DFT results

crystal & space group & functional & result \\
\hline
InB$_{3}$AsPSb$_{2}$ & I2$_{1}$2$_{1}$2$_{1}$ & MACE-MPA-0 (machine-learned potential) & Hill shear modulus 34.45 GPa; modulus of elasticity (Hill average) 91.94 GPa; ν$_{H}$ 0.335; Vickers hardness (empirical model) 5.202 GPa; polycrystalline longitudinal elastic wave velocity v$_{l}$ 5.060 km/s; aggregate shear-wave velocity V$_{S}$ 2.523 km/s \\
CuPt$_{6}$Zr & P4/mmm & EAM (force field) & Hill shear modulus 38.88 GPa; modulus of elasticity (Hill average) 109.5 GPa; stiffness matrix element C11 242.0 GPa; stiffness matrix element C12 188.1 GPa; stiffness matrix element C13 181.7 GPa; stiffness matrix element C33 222.8 GPa \\